Computed values

Ti4Ru5Ga in P4/mmm, (1 1 0) surface plane, 6.5 Å thin film by r2SCAN → surface energy per unit area 2.69 J/m^2
TaW5Mo4 in P4/mmm, (1 1 0) surface plane, 4.5 Å thin film by BEEF-vdW (remark: doubtful: it includes the strain energy of another functional's geometry) → surface energy per unit area 3.07 J/m^2
ordered Hf0.5Zr0.5NbSi in I4mm, (1 0 0) surface plane, 7.6 Å thin film by r2SCAN+SOC (remark: doubtful: it includes the strain energy of another functional's geometry) → surface energy per unit area 2.52 J/m^2
FePt2Au in P4/mmm, (1 1 0) surface plane, 3.9 Å thin film by PBEsol → surface energy per unit area 2.07 J/m^2
Zn6S5Se in C2, (1 0 0) surface plane, 5.7 Å thin film by r2SCAN → surface energy per unit area 0.58 J/m^2
LaPdHg in P-62m, (10-10) surface, 6.7 Å film by r2SCAN → surface energy per unit area 1.12 J/m^2
Ti5Au2Al in I4/mmm, (100) surface, 4.0 Å film by HSE06 (remark: doubtful: it includes the strain energy of another functional's geometry) → surface energy per unit area 1.82 J/m^2
DyNiSi2 in Cmcm, (0 0 1) surface plane, 3.9 Å thin film by PBEsol (remark: not the ground state) → surface energy per unit area 1.71 J/m^2
Pd3S2 in R32, (10-11) surface plane, 8.7 Å thin film by PBEsol → surface energy per unit area 0.68 J/m^2
Sr3Ca4 in I4/mmm, (1 0 1) surface plane, 9.0 Å thin film by r2SCAN+rVV10 → surface energy per unit area 0.52 J/m^2
WPtCu in P4/nmm, (100) surface, 5.5 Å film by PBEsol → surface energy per unit area 2.59 J/m^2
La2Zn3Al6 in P-62m, (10-10) surface plane, 6.7 Å thin film by r2SCAN+SOC → surface energy per unit area 1.27 J/m^2
BaCuCrTe3 in P21/m, (0 1 0) surface plane, 8.4 Å thin film by optB88-vdW (remark: doubtful: it includes the strain energy of another functional's geometry) → surface energy per unit area 0.61 J/m^2
Ga6P5Sb in Cm, (0 1 0) surface plane, 17.6 Å thin film by r2SCAN → surface energy per unit area 0.94 J/m^2
Ag2PbMnCl6 in R-3, (11-20) surface plane, 13.3 Å thin film by PET-OMat-S (machine-learned potential) → surface energy per unit area 0.11 J/m^2
CaY2Au2CuIn3 in Amm2, (1 1 0) surface plane, 3.6 Å thin film by r2SCAN+SOC (remark: doubtful: it includes the strain energy of another functional's geometry) → surface energy per unit area 1.11 J/m^2